Simulation summary

formula & case & method & remark & isotropic ¹¹⁵In hyperfine coupling [MHz] & principal ¹¹⁵In hyperfine value (smallest in size) [MHz] & principal ¹¹⁵In hyperfine value (middle in size) [MHz] & principal ¹¹⁵In hyperfine value (largest in size) [MHz] \\
\hline
amorphous InGaZnO4 with a low mass density of 4.75 g cm⁻³ & In atom (neighbours O at 2.06, 2.07, 2.12, 2.19 and 2.19 Å; nearest metal Ga at 2.90 Å; 4.53 Å from the defect) at an O vacancy (charge +1; the missing O was bonded to 2 In and 1 Ga; nearest metals Ga at 1.7 Å, In at 2.0 Å, In at 2.3 Å, Ga at 3.3 Å and Zn at 3.8 Å) & HSE06 on r²SCAN geometries & not checked against measurements; a learned potential made the glass; this method's Ga and In couplings were 30 to 70% too small in two measured radicals; the isotropic part lacks core polarization; this form is never the stable one in HSE06 & 54.0 & 52.4 & 52.5 & 57.1 \\